DFT results

With r²SCAN+rVV10, we obtain for the band of the Si-O stretch of OH bonded to Hf and Si (one mode per cell) at the reacting site after the step Si-O-H* + HfCl4 → Si-O-HfCl3* + HCl (earlier: SiCl4 binds at O-H and loses Cl as HCl, then H2O replaces the grafted group's Cl with OH, releasing HCl (three times)) on α-cristobalite SiO2(101) with 4.9 single silanols per nm² (1.6 nm² cell) (remark: such values missed their lab check in r2SCAN+rVV10; the product may have lower forms) a harmonic wavenumber of 837 cm^-1.